Simulation summary

Within rev-vdW-DF2, a parallel bilayer of MgCl2 on H-MoTe2 midway between AbA BcA and AbA CaB stacking (site order bottom to top, uppercase = anion, coherently strained layers) (remark: not checked against measurements; sensitive to the choice of valence shells) is found to have an energy change on going from AbA BcA to this stacking of 13.13 meV per unit cell and an interlayer spacing d (between the facing atomic planes) of 3.518 Å. a parallel bilayer of SnS2 on H-MoTe2 in AbA CaB stacking (sites lettered from the bottom, anions in capitals, strained to a common lattice) was studied in LDA (remark: not checked against measurements; rough, as the gap is nearly or fully closed), where its energy change on going from AbA BcA to this stacking equals 46.03 meV per unit cell, its interlayer spacing d (between the facing atomic planes) equals 3.152 Å, its Δφ (electrostatic potential in vacuum, above minus below) equals -135.2 mV, its ω_shear (rigid layers) equals 13.5 1/cm and its rigid-layer compressional mode frequency equals 26.6 1/cm.